| Formula | Space group | System | Functional | Remark | Result |
|---|---|---|---|---|---|
| hydrogen-covered (100) face of Si0.5Ge0.5 (2×1 phase, one H bound to each dimer atom) | - | band of the antisymmetric Hf-N stretch of N bonded to two C and Hf (mixed with the rock of CH3 bonded to N; 2 modes per cell) at the reacting site after the step Si-H* + Hf(NMe2)4 → Si-Hf(NMe2)3* + HNMe2, 1.2 nm² supercell | rev-vdW-DF2 | not checked against measurements; one random arrangement of the alloy; the product may have lower forms | out-of-plane IR intensity per cell 0.1 km/mol |
| 3C-SiC (F-43m) with Te on 6.25% of the Si sites (3.0×10²¹ cm⁻³) | - | periodic array of neutral dopants, at the undoped r2SCAN lattice, no spin-orbit coupling | HSE06 on r²SCAN geometries | not checked against measurements | no. of mobile electrons per dopant atom 2; calculated bandgap of the undoped material 2.223 eV |
| Al(CH3)3/NiAl(110) (Al/Ni termination, acac precoverage 1.2 × 10¹⁴ cm⁻²) | - | 1.64 nm² cell, acac: acetylacetonate | rev-vdW-DF2 | - | shortest adsorbate-to-substrate Al–Ni bond distance 2.47 angstrom; shortest bond from adsorbate Al to surface Al 2.77 angstrom; shortest adsorbate-to-substrate C–Al bond distance 2.16 angstrom; length of the longest Al-C bond within the adsorbed species 2.30 angstrom |
| the reaction Si2H6* + F* → SiH3SiH2* + HF* on Mo(110) precovered with 7.1 F per nm² | - | 1.12 nm² cell | harmonic transition-state theory on optB88-vdW//rev-vdW-DF2 | the same calculation in rev-vdW-DF2 missed its lab check on clean surfaces' barriers; the layer rearranges into a higher form than its reference, and a lower one may exist; an adsorbate has partly split; an adsorbed state may be short-lived; it may split as it lands | log₁₀(k_1/s⁻¹), forward step, per site with θ = 1 for each adsorbed reactant, T = 200 °C -3.0; log₁₀(k_1/s⁻¹), forward step, per site with θ = 1 for each adsorbed reactant, T = 300 °C 0.0; log₁₀(k_1/s⁻¹), forward step, per site with θ = 1 for each adsorbed reactant, T = 400 °C 2.1 |
| amorphous In-Ga oxide (In:Ga = 1:1) | - | In atom (bonded to 6 O at 2.05 to 2.54 Å), defect-free, quenched sample 1 | HSE06 on r²SCAN geometries | such values missed their lab check, which had only other elements; a learned potential made the glass | ¹¹⁵In quadrupole coupling C_Q (eQV_zz/h) 307 MHz |
| In-Ga-Zn oxide (amorphous, 3:1:1 metal atomic ratio) | - | O atom (neighbours Ga at 1.91 Å (which has 5 O), Zn at 1.98 Å (4 O), Zn at 2.06 Å (5 O), In at 2.08 Å (6 O); 3.38 Å from the defect) at an O vacancy (charge 0; the missing O was bonded to 2 In and 1 Zn; nearest metals In at 1.7 Å, Zn at 1.8 Å, In at 1.9 Å, In at 3.3 Å and Zn at 3.3 Å) | LAK ΔSCF on r²SCAN geometries | not checked against measurements; a learned potential made the glass; it may ionize in a larger cell; includes a lasting rearrangement of the glass | O 1s XPS binding energy shift vs. the mean over O atoms in the defect-free film 0.45 eV |
| hydroxylated low-cristobalite SiO2(101) with 4.9 non-geminal silanols per nm², after 4.9 HCl per nm² have adsorbed | - | surface unit cell of 1.63 nm² | RPBE//r²SCAN+rVV10 | - | surface-modification-induced change in vacuum level relative to the electrostatic potential at the slab center 1.03 eV |
| rutile TiO2 with 2 Sb for Ti and 2 N for O in 8 formula units | - | lowest arrangement found, stress-free, space group Cm, the ideal rutile cell's axes a ≤ b | DFT-PBEsol | not checked against measurements; functionals disagree on whether it's polar; undoped rutile TiO2 comes out much too soft; includes local shifts around the defects | mean Ti polar displacement along the a axis 0.029 angstrom; average polar displacement of Ti along b 0.029 angstrom; c component of the average Ti polar displacement 0.042 angstrom |
| aqueous oxidation of the Si-Si bond of Si(OH)-Si across the dimer of a nine-atom cage cut from Si(100) and capped with H (a cluster model of silicon) by HO2⁻ | - | 1 M etchant, +3 explicit H2O, multi-step oxidation | ωB97M-V/SMD//B3LYP-D4 | this method missed its lab check | Gibbs free energy of the reactant complex relative to the separated reactants at 25 °C -20.5 kJ mol⁻¹; activation free energy from the separated reactants to the first transition state (Si–O bond formation) at 25 °C 13.3 kJ mol⁻¹; G_rel of the intermediate (adduct, 25 °C, separated reactants as reference) -8.1 kJ mol⁻¹; G_rel of TS2 (Si–O formation + Si–Si scission + O–O scission + H transfer, 25 °C, zero at isolated reactants) 10.3 kJ mol⁻¹; ΔG_PC relative to isolated reactants (T = 25 °C) -514.0 kJ mol⁻¹ |
| Al3CuLa | I4mm, tetragonal | relaxed using the r2SCAN functional | HSE06 + Boltzmann transport with a constant mean free path | the same calculation in r2SCAN missed its lab check | ordinary R_H (B ∥ a, B → 0, 295 K) 4.57 ×10⁻¹⁰ m³/C; ordinary part of the weak-field Hall coefficient at 295 K for H//c (R_H < 0 if electron-like) 4.13 ×10⁻¹⁰ m³/C; direction-averaged ordinary low-field Hall coefficient R_H at 295 K (negative for electrons) 4.42 ×10⁻¹⁰ m³/C |
| unsupported (100) nanosheet comprising 6 cationic layers of m-ZrO2 (P21/c) | - | 4 H2O adsorbed on each surface per 28 Å² cell | one-shot HSE06 on r²SCAN+rVV10 orbitals and geometries | not checked against measurements; some molecules are loosely bound and turn easily; sensitive to the arrangement of H; the k-mesh can miss a band edge | E_vac − E_VBM at the surface with the higher E_vac 8.50 eV; ionization energy of the surface with the lower vacuum level 8.41 eV; EA (higher-vacuum-level surface) 3.02 eV; EA (lower-vacuum-level face) 2.93 eV; calculated electronic band gap (counting any surface states) 5.48 eV |
| the reaction CH* → C* + H* on Hf/N-terminated HfN(100) | - | - | RPBE//rev-vdW-DF2 | the program warned about an electronic state | activation energy from the adsorbed reactant 1.25 eV |
| amorphous form of InGaZnO4 | - | Ga atom (bonded to 5 O; 3.94 Å from the defect) at interstitial H (charge +1; as a hydroxyl; nearest metals Zn at 2.3 Å, Zn at 2.4 Å, Zn at 2.5 Å, In at 2.5 Å and In at 2.7 Å) | HSE06 on r²SCAN geometries | such values missed their lab check; a learned potential made the glass | quadrupole interaction constant C_Q of the ⁷¹Ga nucleus -18.7 MHz |
| V_O + Cl near the interface of a-SiO2 on a-InGaZnO4 (model 2) | - | depth in a-InGaZnO4 = 0.5 Å, relative to interface 1 | DFT-r2SCAN | one site in one model; includes a wider rearrangement of the stack; not checked against measurements | binding energy of Cl relative to a free Cl atom (positive if bound), charge state +1 before and after binding 4.54 eV |
| anatase TiO2 | I41/amd, tetragonal | F_O, charge state +1 | DFT-r2SCAN | - | O Bader charge averaged over 2 atoms located 3.1 Å from the center of the defect -1.16 e; O Bader charge averaged over 2 atoms located 3.6 Å from the center of the defect -1.16 e; O Bader charge averaged over 2 atoms located 3.8 Å from the center of the defect -1.14 e; Bader charge of one O atom 4.1 Å from the defect center -1.14 e; Ti Bader charge averaged over 2 atoms located 4.3 Å from the center of the defect 2.33 e |
| Pt | Fm-3m, cubic | freestanding 2.94-nm-thick (111)-oriented thin film, 13 ML, T = 300 K, I ∥ [10-1] | PBEsol + non-self-consistent spin-orbit coupling | not checked against measurements | G_ball/W (ΔE_F = -0.2 eV) 62.0 G₀/nm; G_ball/W (ΔE_F = -0.1 eV) 64.3 G₀/nm; G_ball/W (ΔE_F = +0.1 eV) 51.5 G₀/nm; G_ball/W (ΔE_F = +0.2 eV) 46.8 G₀/nm |
| phosphorus-doped oxide (PSG) with 1 P per 8 Si (Si32P4O74 cell) | - | reaction Si-O + H2O → Si-OH + H-O of one molecule with one Si-O bond, initial state with the molecule next to one representative site: d(Si–O) = 1.62 Å, ∠Si–O–Si = 148°, attacked Si neighbors 4 O, leaving O neighbors 2 Si | r²SCAN+rVV10 | the glass is a bond-switching model | Bader charge on Si at the site of attack 3.28 e; q_Bader(leaving O) -1.64 e; Bader effective charge of the O atom originating from the molecule -1.26 e; q_Bader(transferred H) 0.63 e |
| Σ7 (21-30)[0001] symmetric tilt grain boundary in hcp Ru | - | - | DFT-PBEsol | the same calculation in r2SCAN missed its lab check | E_GB 1.959 J/m² |
| Ag on Pd's site beside a vacancy of Se in free-standing monolayer PdSe2 (pentagonal) | - | - | DFT-HSE06 | such values missed their lab check | transition level ε(−1/0) measured from the VBM 1.21 eV; transition level ε(−1/0) measured down from the CBM 1.00 eV; (0/-1) transition level referenced to vacuum -4.76 eV |
| the aqueous equilibrium [RuF4(H2O)2]⁻ + F⁻ ⇌ [RuF5(H2O)]²⁻ + H2O | - | - | r²SCAN-D4/SMD//B3LYP-D4 with no outer waters | the same calculation in ωB97M-V/SMD missed its lab check; the method's mean absolute error on like measurements is 8.8 log units | common logarithm of the equilibrium binding constant at 25 °C 7.8 |
| gaseous WO2Cl⁺ | - | singlet, cation of: chlorodioxotungsten | ωB97X-D3(BJ) | - | harmonic vibrational frequency of mode 1 of 6 (ascending order) 217 cm-1; harmonic vibrational frequency of mode 2 of 6 (ascending order) 223 cm-1; harmonic vibrational frequency of mode 3 of 6 (ascending order) 388 cm-1; harmonic vibrational frequency of mode 4 of 6 (ascending order) 488 cm-1; harmonic vibrational frequency of mode 5 of 6 (ascending order) 1078 cm-1; harmonic vibrational frequency of mode 6 of 6 (ascending order) 1134 cm-1 |
| reaction Ru(CH3NC(CH3)NCH2)(Me-amd)* → Ru(Me-amd)* + CH3NC(CH3)NCH2* on Ru/Si-terminated CsCl-type RuSi(110) | - | Me-amd: N,N'-dimethylacetamidinate | RPBE//rev-vdW-DF2 | no saddle, and the path may rise further | maximum energy along the proposed reaction path, relative to the adsorbed reactant 0.88 eV |
| CN overlayer on Ni(111) | - | 0.85 nm² surface supercell | rev-vdW-DF2 | - | Φ(θ = 1.2 nm⁻²) 5.45 eV; mean Bader partial charge summed over each adsorbate, at 1.2 adsorbates per square nanometer -0.82 e; Φ(θ = 2.4 nm⁻²) 5.58 eV; mean Bader partial charge summed over each adsorbate, at 2.4 adsorbates per square nanometer -0.81 e; Φ(θ = 3.5 nm⁻²) 5.71 eV; mean Bader partial charge summed over each adsorbate, at 3.5 adsorbates per square nanometer -0.79 e |
| self-trapped holes (a peroxide at charge +2) in amorphous In-Zn oxide (In:Zn = 1:1) | - | on atoms within a few Å of an O site at the top of the valence band, originally bonded to Zn at 1.90 Å, Zn at 1.92 Å, In at 2.13 Å | DD-PBE0 | a learned potential made the glass; not checked against measurements, and a related check on crystals missed; a single hole may be bound too weakly; one site in one model | transition level ε(0/+1) measured down from the CBM 1.96 eV; transition level ε(0/+1) measured from the VBM 0.65 eV |
| the aqueous cleavage of the Si-O bond of Si(OH)3-OSi(OH)3 (a cluster model of SiO2) by two HF | - | 3 further explicit waters, etchant at 1 mol/L, its parts already together, associative path | ωB97M-V/C-PCM//B3LYP-D4 | this method missed its lab check | maximum Gibbs energy rise from the reactants or any minimum to a later transition state at 25 °C 57.0 kJ mol⁻¹; log10 of the reaction rate per bond in 1/s from the Eyring equation at 25 °C with the preassociated etchant complex at 1 M 2.8 |
| a single Pd adatom on Si(111), with one H on each top Si atom | - | - | DFT-PBEsol | the same calculation in r2SCAN+rVV10 missed its lab check on barriers; it lies within the top layers, so is no ordinary adatom | minimum activation energy for surface diffusion by hopping 0.485 eV |
| aqueous cleavage of the Si-C bond of Si(OH)3-C2H5 (a cluster model of a low-k film, as made or after a plasma) by F⁻ | - | 3 additional explicit H₂O, etchant at 1 mol L⁻¹, associative reaction path | PBE0-D3(BJ)/SMD//B3LYP-D4 | this method missed its lab check | maximum Gibbs energy rise from the reactants or any minimum to a later transition state at 25 °C 167.7 kJ mol⁻¹; lg(k/s⁻¹) per bond from Eyring theory at 25 °C and c(etchant) = 1 mol/L -16.6 |
| LiNi2Si | Fm-3m | - | PBEsol + Boltzmann transport | the same calculation in r2SCAN missed its lab check | λ_mfp at 295 K, from ρλ/ρ_e-ph 10.6 nm; electronic mean free path at 295 K, weighted by contribution to the current 14.3 nm |
| gas-phase reaction TaCl2(OH)3 → TaCl(OH)3 + Cl | - | - | a collision-limit estimate on ωB97M-V//PBE0-D3(BJ) | not checked against measurements | upper-limit estimate of log10(k_∞ / s⁻¹) at T = 200 °C -27.9; upper-limit estimate of log10(k_∞ / s⁻¹) at T = 300 °C -19.9; upper-limit estimate of log10(k_∞ / s⁻¹) at T = 400 °C -14.3 |
| [MoO2(H2PO4)(OH)(H2O)2] species in an aqueous medium | - | distorted octahedral, singlet, ligand bound by 1 phosphoryl O, protonated at phosphoryl O ×2; ligand, in any protonation state: phosphate | ωB97M-V/SMD//B3LYP-D4 with no outer waters | - | Wiberg bond order from Mo to the ligand's phosphoryl O 0.47; minimum Mo=O Wiberg bond order 1.76; Mo–O(oxo) Wiberg bond order (max.) 1.78; Mo–OH Wiberg bond index 0.81; Wiberg bond order between Mo and coordinated water 0.19 |
| gaseous WOF | - | name: fluorooxotungsten | CCSD(T)//ωB97X-D3(BJ) | not checked against measurements; a ground state's spin is unsure | adiabatic EA 1.84 eV; anion vertical detachment energy 1.93 eV |
| RuAl | Pm-3m | Cu migration by the vacancy mechanism, on Ru's site, paired with a vacancy of Ru | RPBE on r²SCAN geometries | the same calculation in r2SCAN missed its lab check; an upper bound | Q at fixed vacancy concentration 2.04 eV |